Simulation summary

[MACE-MPA-0 (machine-learned potential)] SnGeSi2O8 (P3), +0.8% biaxial strain in the (0001) plane: atomic volume = 18.6 Å3/atom
[PBEsol] CoNi3Ge4 (Pm), -3.6% biaxial strain in the (001) plane: atomic volume = 12.6 Å3/atom
[PBEsol] C3 Ge2 Mo1 (#186): calculated energy gap = 0.00 eV
[PBE] Mg2AsH (P4/mmm): lowest zone-center optical phonon frequency (negative if imaginary) = 106.3 cm⁻¹
[GW (G0W0@PBE)] Cl1 F1 Sr1 (#129): calculated direct band gap = 8.767 eV
[SevenNet-0 (machine-learned potential)] Al1 Ga1 O6 Sc2 (#8): atomic volume = 11.3 Å3/atom
[PET-OMat-S (machine-learned potential)] As2 Co2 Ir1 Ni1 (#189): formation energy = -0.04 eV per atom
[PBEsol] Au1 Fe6 Pt1 (#123): net spin moment = 2.02 Bohr magnetons per atom
[LDA] Mo1 S6 Sn2 (#12), -3.6% equibiaxial strain in (001), other strain components zero (remark: doubtful: the run may have ended in a false, metastable or unconverged electronic or spin state): net spin moment = 0.04 Bohr magnetons per atom
[PBE] Si1 V1 (#38), +0.5% [001] uniaxial strain: density of states within about 0.2 eV of the Fermi energy = 0.569 states/eV per atom, mean Fermi velocity ⟨v_F⟩ = 4.320 10⁵ m/s
[AM05] Ga2 Li1 Pd1 (#221) (remark: doubtful: it includes the strain energy of another functional's geometry): formation energy = -0.47 eV per atom
[SevenNet-l3i5 (machine-learned potential)] Li1 S6 Sb1 Ti2 (#146), +1.5% [0001] uniaxial strain: atomic volume = 20.2 Å3/atom
[rSCAN] Na2Be3S4 (P-6m2), +1.2% biaxial strain in the (0001) plane: electron effective mass = 0.55 m_e
[optB88-vdW] SiGe (P2/c), +4.5% biaxial strain in the (001) plane: calculated energy gap = 0.00 eV; vs expt.: Si0.5Ge0.5 (alloy, amorphous): optical gap 1.45 eV (film, hydrogenated a-Si,Ge:H, about 50 at.% Ge, glow discharge, Tauc plot)
[HSE06@PBE] Ge1 O8 Sn3 (#65), -3% strain along the [001] axis, no transverse cell relaxation: calculated direct band gap = 2.784 eV
[WC] N3 Nb1 Ta1 Ti1 (#38): density of states within about 0.2 eV of the Fermi energy = 0.499 states/eV per atom